First-principles data

1. Ti8C5 (space group R-3m), Al_Ti center (3-fold site), on 1 of 16 sublattice sites: r2SCAN ΔE_sub 1.0 eV